Simulation summary

We ran r2SCAN ΔSCF on HSE06 geometries on a Si atom (bonded to 3 O at 1.62 to 1.64 Å and 1 Si at 2.31 Å; 1.3 Å into the amorphous SiO2 from the interface) in a stack of SiO2 on Si(111) (model 2) (remark: atoms' shifts narrowly missed their lab check; one small model of the interface; the frozen core made Si's shifts 12% too large in test molecules; includes this model's interface dipole) and found that its ΔBE(Si 2p) vs. the mean in the Si interior is 2.88 eV.